Calculated properties

At the r2SCAN+U level, MgCoGe2O6 (P21/c) shows an electron mass 5° off the c-axis of 0.36 m_e, an effective mass of electrons at an angle of 5° to the normal of the (100) plane of 0.39 m_e and an electron mass parallel to the b-axis of 0.40 m_e. According to r2SCAN+U, SnUCl6 (P-31c) has an electron effective mass in the ab plane of 13 m_e and an electron effective mass along c of 8.0 m_e. According to r2SCAN+rVV10, C18H30CoN8O10 (P-1) has a me* at 16° from a of 8.7 m_e and an effective mass of electrons at an angle of 8° to the crystallographic b axis of 35 m_e. According to r2SCAN+rVV10, HfMn2Se6 (C2/m) has an electron mass parallel to the b-axis of 0.91 m_e, an electron effective mass along a direction 21° from [101] of 6.2 m_e and an electron effective mass along a direction 7° from [10−1] of 16 m_e. At the r²SCAN level, YGdO2Te (I4mm) shows an electron effective mass in the ab plane of 1.2 m_e. At the r²SCAN level, Ac2H2TeSe (P-3m1) shows an electron effective mass in the ab plane of 0.30 m_e and an electron effective mass along c of 0.48 m_e. According to r²SCAN, VCa2O4Br (Pbcm) has an electron mass parallel to the b-axis of 5.4 m_e, an electron effective mass along c of 18 m_e and an electron effective mass along [100] of 19 m_e. At the r²SCAN level, PdSr2O4 (Pbam) shows an electron effective mass along c of 1.4 m_e, an electron effective mass along [100] of 3.3 m_e and an electron mass parallel to the b-axis of 9.3 m_e.